Calculated properties

According to transition-state theory on HSE06-D3(BJ)//r²SCAN+rVV10 with a CCSD(T) cluster correction, the reaction O-SiH2(NHtBu)* + NH2 → O-SiH(NHtBu)* + NH3 (hydrogen abstraction by a radical; following O-H* + SiH2(NHtBu)2 → O-SiH2(NHtBu)* + tBuNH2; the grafted Si is bonded to one O of the surface) on α-cristobalite SiO2(101) slab with 4.9 single Si–OH groups per square nanometer of surface (1.63 nm² cell) (remark: not checked against measurements; depends by tenths of an eV on whether the radical is hydrogen-bonded; depends on whether the radical takes a hydrogen bond) has a log_10 k(300 °C) for barrier crossing by the adsorbed reactant (k in s⁻¹) of 8.2 and a log_10 k(400 °C) for barrier crossing by the adsorbed reactant (k in s⁻¹) of 9.0.

At the transition-state theory on rev-vdW-DF2//r²SCAN+rVV10 level, the ligand transfer F* + Sn(CH3)4 → CH3* + SnF(CH3)3, which hands CH3 to a top Zn atom (originally bonded to 4 F and 1 O) on fluorinated wurtzite ZnO(10-10) with 11.9 F/nm² (1.34 nm² cell) (remark: r2SCAN+rVV10 missed its lab check on barriers; the surface is metastable, as it has a lower form) shows a base-10 logarithm of the forward rate constant in s⁻¹ at 150 °C, with the adsorbed state as the initial state of 3.6, a base-10 logarithm of the forward rate constant in s⁻¹ at 250 °C, with the adsorbed state as the initial state of 5.3 and a base-10 logarithm of the forward rate constant in s⁻¹ at 350 °C, with the adsorbed state as the initial state of 6.5.

According to transition-state theory on rev-vdW-DF2//r²SCAN+rVV10, the reaction O-Ta(NtBu)(NEt2)2* + H2O → O-Ta(NtBu)(NEt2)(OH)* + HNEt2 (co-reactant's ligand exchange; following O-H* + Ta(NtBu)(NEt2)3 → O-Ta(NtBu)(NEt2)2* + HNEt2; the grafted Ta is bonded to one O and two OH of the surface) on hydroxylated α-Al2O3(0001), with 15.3 bridging OH per nm² (1.37 nm² cell) (remark: r2SCAN+rVV10 missed its lab check on barriers; a higher saddle may lie on the way; a lower path may exist) has a log_10 k(300 °C) for barrier crossing by the adsorbed reactant (k in s⁻¹) of 1.6 and a log_10 k(400 °C) for barrier crossing by the adsorbed reactant (k in s⁻¹) of 3.2.

According to transition-state theory on ωB97M-V//r²SCAN+rVV10, the reaction H2O → OH* + H* (dissociative adsorption) on bare TiO2(110) (rutile) (1.15 nm² cell) (remark: r2SCAN+rVV10 missed its lab check on barriers; sensitive to the slab's thickness) has a base-10 logarithm of the rate constant (s⁻¹) at 100 °C, with the adsorbed state as the initial state of 10.0, a base-10 logarithm of the rate constant (s⁻¹) at 200 °C, with the adsorbed state as the initial state of 10.5, a base-10 logarithm of the rate constant (s⁻¹) at 300 °C, with the adsorbed state as the initial state of 10.9 and a base-10 logarithm of the rate constant (s⁻¹) at 400 °C, with the adsorbed state as the initial state of 11.1.

According to transition-state theory on r²SCAN+rVV10, the reaction NMe2* + H* → HNMe2 (ligand's removal by adsorbed hydrogen; following HNMe2 → NMe2* + H*) on clean copper (111) surface (0.88 nm² cell) (remark: not checked against measurements) has a base-10 logarithm of the rate constant (s⁻¹) at 100 °C, with the start of the path as the reference state of 0.2, a base-10 logarithm of the rate constant (s⁻¹) at 200 °C, with the start of the path as the reference state of 3.2, a base-10 logarithm of the rate constant (s⁻¹) at 300 °C, with the start of the path as the reference state of 5.1 and a base-10 logarithm of the rate constant (s⁻¹) at 400 °C, with the start of the path as the reference state of 6.4.

According to transition-state theory on r²SCAN+rVV10, the reaction SiHCl* → SiH* + Cl* (decomposition of an adsorbed fragment; the group's Cl moves to a surface Si atom that is two bonds from its site) bridging the two atoms of one dimer (Si and Si) on otherwise clean Si0.5Ge0.5(001)-(2×1) coherently strained to Si (−2.0% strain) (2.36 nm² cell) (remark: this method missed its lab check on barriers; may be too high, as neighbouring dimers tilt alike at a saddle; one random arrangement of the alloy) has a log₁₀ of the first-order rate constant for barrier crossing at 400 °C, in s⁻¹ of 7.8, a log₁₀ of the first-order rate constant for barrier crossing at 600 °C, in s⁻¹ of 8.9, a log₁₀ of the first-order rate constant for barrier crossing at 800 °C, in s⁻¹ of 9.6 and a log₁₀ of the first-order rate constant for barrier crossing at 1000 °C, in s⁻¹ of 10.1.

At the transition-state theory on rev-vdW-DF2//r²SCAN+rVV10 level, the reaction AlMe2* → AlMe* + Me* (further dissociation; following AlMe3 → AlMe2* + Me*; the grafted Al is bonded to two Al of the surface) on clean aluminum (111) surface (1.10 nm² cell) (remark: not checked against measurements) shows a log₁₀ of the first-order rate constant for barrier crossing at 100 °C, in s⁻¹ of 7.8, a log₁₀ of the first-order rate constant for barrier crossing at 200 °C, in s⁻¹ of 8.6, a log₁₀ of the first-order rate constant for barrier crossing at 300 °C, in s⁻¹ of 9.2 and a log₁₀ of the first-order rate constant for barrier crossing at 400 °C, in s⁻¹ of 9.5.

According to transition-state theory on HSE06-D3(BJ)//r²SCAN+rVV10 with a CCSD(T) cluster correction, the reaction Si-H* + BEt3 → Si-BEt2* + C2H6 (ligand exchange on a hydrogen-ended surface) on hydrogen-passivated Si(100)-2×1 surface with one H bonded to each dimer Si atom (1.18 nm² cell) (remark: not checked against measurements) has a log_10 k(100 °C) for barrier crossing by the adsorbed reactant (k in s⁻¹) of -2.6, a log_10 k(200 °C) for barrier crossing by the adsorbed reactant (k in s⁻¹) of 0.6, a log_10 k(300 °C) for barrier crossing by the adsorbed reactant (k in s⁻¹) of 2.6 and a log_10 k(400 °C) for barrier crossing by the adsorbed reactant (k in s⁻¹) of 4.1.

According to transition-state theory on HSE06-D3(BJ)//r²SCAN+rVV10, the etch step *NH2 + *NH → *N + NH3(g) (NH3 forming from NH2 and a neighbouring NH; once the site has reacted with 3 HBr) on bare GaN(10-10) slab (0.99 nm² cell) (remark: not checked against measurements; the initial surface may have a lower form; the products lie above the transition state) has a base-10 logarithm of the rate constant k (s⁻¹) for crossing the activation barrier at 25 °C of -40.6, a base-10 logarithm of the rate constant k (s⁻¹) for crossing the activation barrier at 250 °C of -17.2 and a base-10 logarithm of the rate constant k (s⁻¹) for crossing the activation barrier at 600 °C of -4.7.

According to transition-state theory on HSE06-D3(BJ)//r²SCAN+rVV10, the reaction O-H* + GaMe3 → O-GaMe2* + CH4 (first ligand exchange) on monoclinic HfO2(-111) surface, hydroxylated to 2.3 terminal OH nm⁻² and 2.3 bridging OH nm⁻², with 2.3 H2O nm⁻² (1.31 nm² cell) (remark: r2SCAN+rVV10 missed its lab check on barriers; other bonds change too) has a base-10 logarithm of the rate constant (s⁻¹) at 100 °C, with the adsorbed state as the initial state of 4.7, a base-10 logarithm of the rate constant (s⁻¹) at 200 °C, with the adsorbed state as the initial state of 6.6, a base-10 logarithm of the rate constant (s⁻¹) at 300 °C, with the adsorbed state as the initial state of 7.8 and a base-10 logarithm of the rate constant (s⁻¹) at 400 °C, with the adsorbed state as the initial state of 8.6.

According to transition-state theory on RPBE//r²SCAN+rVV10, the reaction Ga(CH3)2* → GaCH3* + CH3* (decomposition of an adsorbed fragment; the group's CH3 moves to a surface Ga atom that is three or more bonds from its site, and its Ga atom bonds to a surface Sb atom that is two bonds from its site) at two bonded surface atoms (Ga-CH3 and Sb-Ga(CH3)2) on otherwise adsorbate-free GaSb(110) surface (1.58 nm² cell) (remark: r2SCAN+rVV10 missed its lab check on barriers; a lower path may exist) has a base-10 logarithm of the rate constant (s⁻¹) at 400 °C, with the start of the path as the reference state of 5.4, a base-10 logarithm of the rate constant (s⁻¹) at 550 °C, with the start of the path as the reference state of 6.7 and a base-10 logarithm of the rate constant (s⁻¹) at 700 °C, with the start of the path as the reference state of 7.6.

At the transition-state theory on rev-vdW-DF2//r²SCAN+rVV10 level, the etch step (*Ge)GeI3 → *GeI + GeI2(g) (GeI2 leaving; once the site has reacted with 2 HI) on Ge(111) with one H bonded to every outermost Ge atom (1.25 nm² cell) (remark: r2SCAN+rVV10 missed its lab check on barriers; the products lie above the transition state; the saddle may be that of another motion) shows a log10 of the barrier-crossing rate constant in s⁻¹ at 25 °C of 6.0, a log10 of the barrier-crossing rate constant in s⁻¹ at 250 °C of 9.0 and a log10 of the barrier-crossing rate constant in s⁻¹ at 600 °C of 10.6.